First-principles data

As measured, PbO2 (plattnerite, P42/mnm) has a formation enthalpy of -277.4 kJ/mol (298.15 K). With r²SCAN, we obtain for lead dioxide in I-42d a formation enthalpy of -0.6 eV atom⁻¹.
Calculations on the (111) surface of Th2B2C3 in Pnnm with r²SCAN yield a surface energy σ of 1.2 J/m2.
Calculations on rhombohedral cuprous ferrite with spin-polarised G₀W₀@HSE06 yield a HSE06+G0W0 offset of the lowest empty d level above the conduction band minimum of 0.00 eV.
With AFQMC on cohesion (with the RPA's size correction), we obtain for Ga2SbP in I-42d an auxiliary-field QMC cohesive energy E_coh of 3.396 eV atom⁻¹ and a correlation fraction of the cohesive energy (E_coh^corr/E_coh) of 51 %.